Computed values

Crystal; Case; Method; Remark; Result
a shorted capacitor of polar (Pca21) Hf0.5Zr0.5O2 (001) between W(110) electrodes; 8 cation planes thick, ordered alloy, bcc W strained to fit the film, abrupt single-domain model, polarization counted from cubic fluorite, with Sc in place of all the outermost cations and 1/2 O removed for each outermost cation at its top interface, polarized away from the top interface, at the interface that the polarization points away from; r2SCAN+rVV10; "not checked against measurements; the film reconstructed here"; "2D density of O(film)···W(electrode) close contacts 12.6 per nm²; smallest interatomic separation between film-side O and electrode-side W 1.95 Å; mean contact distance between the film's oxygen and the electrode's tungsten atoms 2.12 Å; 2D density of Sc(film)···W(electrode) close contacts 24.0 per nm²; smallest interatomic separation between film-side Sc and electrode-side W 3.04 Å; mean contact distance between the film's scandium and the electrode's tungsten atoms 3.44 Å"
orthorhombic (Pca2_1) ZrO2(001) ferroelectric capacitor with W(110) electrodes at zero bias; 8 cation planes thick, bcc W strained to fit the film, abrupt single-domain model, polarization counted from cubic fluorite, with 1/2 N added for each outermost cation at its top interface, polarized toward the top interface, at the interface that the polarization points away from; r2SCAN+rVV10; not checked against measurements; "2D density of O(film)···W(electrode) close contacts 17.5 per nm²; smallest interatomic separation between film-side O and electrode-side W 2.04 Å; mean contact distance between the film's oxygen and the electrode's tungsten atoms 2.16 Å; 2D density of Zr(film)···W(electrode) close contacts 28.8 per nm²; smallest interatomic separation between film-side Zr and electrode-side W 2.98 Å; mean contact distance between the film's zirconium and the electrode's tungsten atoms 3.45 Å"